First-principles data

The band of the symmetric Mo-C stretch of CH3 bonded to three Mo (mixed with the rock of CH3 bonded to three Mo; one mode per cell) at the reacting site after the step GaMe3 → GaMe2* + Me* on bare Mo(110) (1.1 nm² cell) was studied in r2SCAN+rVV10 (remark: not checked against measurements; the product may have lower forms), where its infrared intensity (per cell, field normal to the surface) equals 0.1 km/mol. Within ωB97M-V//ωB97X-D3(BJ), the gas-phase dissociation Hf(NMe2)3(O2CH)⁻ → Hf(NMe2)3 + O2CH⁻ (remark: not checked against measurements; the ion is at best metastable) is found to have a dissociation energy at 0 K of 2.41 eV. Within DD-PBE0 on HSE06 geometries, Co_Si in zinc-blende SiGe in F-43m, cubic (an ordered alloy, charge 0, spin 1/2, about C3v symmetry, nucleus: Si with 4 Ge at 2.40 to 2.41 Å, 3.89 Å from the atom with the most spin, mean of 6 alike) (remark: may be spin-contaminated) is found to have a net spin on the atom (in its Voronoi cell) of -0.015 electrons. Within ωB97M-V//r2SCAN+rVV10, the ligand transfer F* + Al(C2H5)3 → C2H5* + AlF(C2H5)2, which hands C2H5 to a top Si atom (originally bonded to 3 O and 1 F) on amorphous SiO2 with 4.1 F per nm² (1.45 nm² cell) (remark: r2SCAN+rVV10 missed its lab check on barriers; a higher saddle may lie on the way; a more strongly bound state lies off this path; one patch of a glass that a learned potential made; the surface is metastable, as it has a lower form) is found to have an overall barrier (largest rise from any state to a later one, desorption included) of 0.95 eV. Within r2SCAN meta-GGA, the (H_i + Al_Ge) complex in alpha-quartz germania in P3121, trigonal (charge 0, C1 symmetry, local vibrational mode: the 6th highest of 6, in a phonon gap) (remark: its lab check passed, but had no case like this; may lie within the host's longitudinal optical band) is found to have a harmonic wavenumber of 345 cm-1. interstitial O in the near-interface region of the Al2SiO5/GaN(0001) system (3.1 Å into the amorphous Al2SiO5 from interface 2, the N face, (000-1), of GaN against Al2SiO5, bonded to 1 Al + 1 O at charge +1, bonded to 1 Al + 1 Si at charge -2, Fermi level at the VBM of GaN, against O2 molecules) was studied in HSE06 hybrid DFT (remark: one site in one model; not checked against measurements), where its formation energy (charge +1) equals 0.54 eV and its formation energy (charge 0) equals 0.83 eV. gaseous PdF(acac) (name: (acetylacetonato)fluoropalladium) was studied in binary-encounter-Bethe (BEB) theory on Hartree-Fock orbitals with an ωB97M-V threshold (remark: not checked against measurements), where its electron-impact ionization rate coefficient (Maxwellian electrons, kT = 2 eV) equals 2.8e-16 m³/s, its electron-impact ionization rate coefficient (Maxwellian electrons, kT = 3 eV) equals 2.3e-15 m³/s, its electron-impact ionization rate coefficient (Maxwellian electrons, kT = 5 eV) equals 1.7e-14 m³/s and its electron-impact ionization rate coefficient (Maxwellian electrons, kT = 10 eV) equals 1e-13 m³/s. An In atom (bonded to 6 O at 2.07 to 2.50 Å) in amorphous oxide of In and Ga in the atomic ratio 3:1 (quenched structure 7, no defects) was studied in r2SCAN meta-GGA (remark: such values missed their lab check, which had only other elements; a learned potential made the glass), where its quadrupole coupling C_Q of ¹¹⁵In equals 255 MHz and its field-gradient asymmetry η equals 0.50. The reaction In-O + NH3 → In-NH2 + H-O of one molecule with one In-O bond in vitreous InGaZnO4 (typical In–O bond of 2.13 Å, with 5 O around the attacked In and 1 Ga, 2 Zn and 1 In on the leaving O, at angles of 110°, 114° and 116° to the bond) was studied in r2SCAN on r2SCAN+rVV10 geometries (remark: the same calculation in r2SCAN+rVV10 missed its lab check on reaction energies; a learned potential made the glass; other bonds change too; the search is unsure in glasses with a metal), where its reaction energy (from the free gas and the empty glass, negative if favourable) equals 1.87 eV. Within r2SCAN meta-GGA, vacancy-mediated migration of Au in Ni-Al compound Ni2Al3 in P-3m1, trigonal (occupying the Ni lattice site, associated with a missing Ni atom) is found to have a magnetic moment of Au (at the transition state) of 0 μB, a relaxation volume (at the transition state) of 10.8 Å³, a shortest Au-Al distance (at the transition state) of 2.49 Å and a shortest Au-Ni distance (at the transition state) of 2.75 Å. Within HSE06 on r2SCAN+rVV10 geometries, beryllium- and titanium-codoped wurtzite AlN, with 25% and 25% of cation sites occupied, respectively (stress-free, one Al24Be12Ti12N48 SQS, most favourable unconstrained ferroelectric reversal path identified in a cell of 48 f.u.) (remark: not checked against measurements) is found to have a switching barrier of 48.8 meV per formula unit. Sb on Y's site in cubic Y2O3 in Ia-3 (in its lowest form at each charge) was studied in HSE06 hybrid DFT (remark: its two charges lie on unlike sites or axes; not checked against measurements), where its transition level above valence band (0/-2) equals 4.50 eV, its pressure coefficient of the transition level's height above the valence band (0/-2) equals 38 meV/GPa and its pressure coefficient of the transition level's depth below the conduction band (0/-2) equals -9 meV/GPa. Within HSE06 hybrid DFT, Co_Al in α-aluminum oxide (charge -1, spin 3/2, about C3 symmetry, nucleus: Co with 6 O at 1.97 to 2.14 Å, part of the defect and with the most spin) (remark: not checked against measurements) is found to have a quadrupole coupling eQVzz/h of ⁵⁹Co of 120 MHz and a field-gradient asymmetry η of 0.00. Ir_In in indium aluminum phosphide InAlP2 in P-4m2, tetragonal was studied in r2SCAN with HSE06 band edges (remark: such peaks were too low in GaN), where its emission peak if radiative (hole capture at charge -1) equals 1.24 eV. polar orthorhombic (Pca21) HfO2 with Y on 6.25% of the cation sites and H on 3.12% of the anion sites (stress-free, one Hf30Y2O62H2 SQS, most favourable unconstrained ferroelectric reversal path identified in a cell of 32 f.u.) was studied in r2SCAN+rVV10 (remark: not checked against measurements), where its switching barrier equals 46.9 meV per formula unit. Within r2SCAN on r2SCAN+rVV10 geometries, an O atom (bonded to Mo, and to La of the surface) of intact adsorbed MoO2Cl2 on hydroxylated h-La2O3(0001) with 10.0 OH nm⁻² (areal coverage of 0.83 per square nanometer) (remark: one of several forms of this termination; the surface is metastable, as it has a lower form; partly dissociated, with a bond stretched by over 18%; a bond of the surface opens; a little less sure, as it converged slowly) is found to have a Bader charge of O (with the core hole, counting its charge) of -0.63 e and an adsorbate's gain of Bader electrons with the core hole (which overstates the charge transfer) of 0.31.